Calculated properties

[r²SCAN] RhNaSeS [No. 160]: energy separation between the two highest valence bands = 0.21 eV
[r²SCAN] Cd3OsSc4 [No. 123]: volume-normalised absorption cross-section of a small spherical particle in water over 400–700 nm = 16 μm²/μm³, volume-normalised absorption cross-section of a small spherical particle in water over 700–1350 nm = 8.2 μm²/μm³
[r²SCAN] Pt7Rh3 [No. 12]: molecular-field ordering temperature = 513 K, Curie–Weiss temperature = 397 K
[r²SCAN] FrSbTeO6 [Imma]: convex hull distance ΔE_hull = 0.0 meV per atom, mass density = 6.98 g/cc, formation energy E_f calculated with spin–orbit coupling (SOC) = -1.491 eV/atom